Simulation summary

According to r2SCAN meta-GGA, the V_N–O complex in tantalum nitride (space group No. 189) (O next to 5 Ta) has a vibrational energy ħω of O in the fixed host (lowest of three modes) of 57 meV, a vibrational energy ħω of O in the fixed host (middle of three modes) of 60 meV and a vibrational energy ħω of O in the fixed host (highest of three modes) of 70 meV.
At the r2SCAN meta-GGA level, a Zn atom (bonded to 4 O; 3.12 Å from the defect) at an O vacancy (charge 0; the missing O was bonded to 1 In, 1 Ga and 1 Zn; nearest metals Ga at 1.6 Å, Zn at 1.7 Å, In at 2.3 Å, In at 3.0 Å and Zn at 3.1 Å) in amorphous In-Ga-Zn oxide (In:Ga:Zn = 4:2:3) (remark: such values missed their lab check; a learned potential made the glass; the sign means little, as η is near 1) shows a quadrupole coupling C_Q of ⁶⁷Zn of 25.2 MHz and a field-gradient asymmetry η of 0.92.
At the RPBE//rev-vdW-DF2 level, Ru(CH$_3$C(CH)C(CH$_2$)CH$_3$)(CO)$_3$* → Ru(CO)$_3$* + CH$_3$C(CH)C(CH$_2$)CH$_3$* on Ru(0001) (remark: the top lies below the separated reactants or products) shows an activation barrier from the adsorbed reactant of -0.09 eV.
At the PBEsol ΔSCF on r²SCAN+rVV10 geometries level, an O atom (in C5H8InO3; bonded to H and In; accepting an H bond from O) of the adsorbed product of the step O-In(acac)2* + H2O → O-In(OH)(acac)* + Hacac (earlier: In(acac)3 binds at O-H and loses acac as Hacac) on amorphous InGaZnO4 with 6.9 OH per nm² (coverage 0.86 per nm²) (remark: its lab check passed, but had no case like this; one small patch, and a learned potential made the glass; the surface is metastable, as it has a lower form; the product may have lower forms) shows a core-level O 1s binding energy (from the vacuum level of the adsorbate-free surface, calibrated to one measured line) of 535.94 eV and a core-level O 1s binding-energy shift (relative to the substrate's own line) of 1.29 eV.
According to r2SCAN meta-GGA, B on Si's site next to C on Si's site in α-quartz SiO2 (space group P3221) (charge 0, C1 symmetry, local vibrational mode: the highest of 6, mainly a stretch of O-C) (remark: its lab check passed, but had no case like this) has a harmonic wavenumber of 1785 cm-1, a harmonic wavenumber (¹³C in place of ¹²C at the defect's C) of 1740 cm-1 and a harmonic wavenumber (¹⁸O in place of ¹⁶O at an O 1.20 Å from the defect's C) of 1750 cm-1.
At the HSE06 hybrid DFT level, a Si atom (bonded to 1 O at 1.60 Å and 2 Si at 2.28 to 2.30 Å; 0.0 Å from the defect's centre; 1.0 Å into the Si from the Si/SiO2 interface at the channel's lower face) at a Si dangling bond (backed by two Si and one O) (charge +1; 1.0 Å into the Si from the Si/SiO2 interface at the channel's lower face) in a stack of HfO$_2$/SiO$_2$ doped with Al on (001)-oriented Si (remark: one small model of the interface) shows an intrinsic-atomic-orbital (IAO) charge of Si (ground state) of 0.85 e.
According to RPBE//PBE0-D3(BJ), the gas-phase reaction Al(N(CH3)2)2Cl → AlH(N(CH3)2)Cl + CH3NCH2 (remark: not checked against measurements) has a reaction enthalpy at 298 K of 120.4 kJ/mol.
At the HSE06 hybrid DFT level, Cu on Ti's site in anatase TiO2 (space group I41/amd) (in its lowest form at each charge) (remark: the supercell may bias an open shell's anisotropy; not checked against measurements) shows a transition level above the valence band top at a hydrostatic volume change of -1.5% (-1/-2) of 1.741 eV, a transition level above the valence band top at -2% biaxial strain in the (001) plane (-1/-2) of 1.723 eV and a transition level above the valence band top at -1% strain under uniaxial stress along [100] (-1/-2) of 1.680 eV.
At the harmonic transition-state theory on rev-vdW-DF2 level, the elementary step cyclo[C(CH$_3$)(SiI$_2$)CHCHCHCH]* → C5H4Me* + SiI$_2$* on the silicon-terminated PtSi(011) surface (cell with b < a < c) (remark: this method missed its lab check on barriers) shows a log10 of the forward rate constant in s⁻¹ (200 °C) of -0.1, a log10 of the forward rate constant in s⁻¹ (300 °C) of 2.4, a log10 of the forward rate constant in s⁻¹ (400 °C) of 4.1 and a log10 of the backward rate constant in s⁻¹ (300 °C, per site at unit coverages) of 3.9.
According to binary-encounter-Bethe (BEB) theory on Hartree-Fock orbitals with an ωB97M-V threshold, gaseous Mo(CO)4(PF3) (name: tetracarbonyl(trifluorophosphine)molybdenum) (remark: not checked against measurements; Hartree-Fock's electronic state may differ from DFT's) has an electron-impact ionization rate coefficient (Maxwellian electrons, kT = 2 eV) of 6.2e-16 m³/s, an electron-impact ionization rate coefficient (Maxwellian electrons, kT = 3 eV) of 3.9e-15 m³/s, an electron-impact ionization rate coefficient (Maxwellian electrons, kT = 5 eV) of 2.2e-14 m³/s and an electron-impact ionization rate coefficient (Maxwellian electrons, kT = 10 eV) of 1.1e-13 m³/s.
At the LAK on r²SCAN geometries level, an H atom (neighbours Zn at 1.80 Å (which has 3 O), Zn at 1.81 Å (4 O); nearest O at 2.33 and 2.49 Å) at an O vacancy holding two H (charge +1; as two H on metals; the missing O was bonded to 1 In and 3 Zn; nearest metals In at 1.9 Å, Zn at 2.1 Å, Zn at 2.2 Å, Zn at 2.4 Å and In at 3.3 Å) in a-InZnO (In:Zn = 1:3) (remark: a learned potential made the glass; the structure isn't a minimum in HSE06; this form is never the stable one in HSE06) shows a net s spin on the atom (in its PAW sphere) of 0.169 electrons.
At the r²SCAN on HSE06 geometries level, a Sn$_\text{Hf}$ center in baddeleyite-type hafnium oxide (charge -1, spin 1/2, about C1 symmetry, nucleus: O with 2 Hf at 2.01 to 2.10 Å and 1 Sn at 2.06 Å, 2.06 Å from the atom with the most spin) (remark: this charge is never the stable one) shows a quadrupole coupling eQVzz/h of ¹⁷O of -1.93 MHz and a net spin on the atom (in its Voronoi cell) of 0.060 electrons.
According to rev-vdW-DF2, HCl adsorbed on Ru/Si-terminated CsCl-type RuSi(110) has a shortest bond from adsorbate Cl to surface Ru of 2.69 Å and a Cl-H bond length within the adsorbate of 1.31 Å.
At the HSE06 hybrid DFT level, interstitial-type H defect near the boundary of non-crystalline HfO$_2$ on non-crystalline In$_3$GaZn$_2$O$_8$ (0.6 Å into the amorphous HfO2 from interface 1, bonded to 1 O at charge +1, bonded to 2 Hf + 1 Zn at charge -1) (remark: one site in one model; this method missed its lab check) shows an isotropic H-1 hyperfine coupling of the atom with the most spin (charge state 0) of 898.8 MHz.
According to r²SCAN+rVV10, SiH$_2$I$_2$ over fluorinated β-Ga$_2$O$_3$(010) bearing F at 2.9 nm⁻² in terminal and 8.7 nm⁻² in bridging sites (coverage 0.73 per nm², intact) (remark: the surface is metastable, as it has a lower form; at best metastable, as a reacted form is lower in r2SCAN+rVV10) has a deformation energy of the surface of 0.41 eV, a deformation energy of the adsorbate of 0.10 eV, an interaction energy of the deformed adsorbate and surface of -1.63 eV, a nonlocal dispersion term of the adsorption energy of -0.46 eV, a zero-point energy change on adsorption of 0.03 eV and a highest harmonic wavenumber of the adsorbate of 2304 cm-1.
At the PBEsol + transition-state theory with r²SCAN vibrations level, the Si vacancy on the Si-terminated (011) surface of MnP-type RhSi (ideal cut, lowest-energy termination) (remark: the same calculation in r2SCAN missed its lab check on pure metals' adatoms) shows a log10 of the defect's own diffusion coefficient in cm²/s at 300 °C (along [100]) of -23.1, a log10 of the surface mass-transport diffusivity δD in cm³/s at 100 °C (along [100], stoichiometric crystal) of -59.9, a log10 of the surface mass-transport diffusivity δD in cm³/s at 300 °C (along [100], stoichiometric crystal) of -41.7 and a log10 of the surface mass-transport diffusivity δD in cm³/s at 400 °C (along [100], stoichiometric crystal) of -36.6.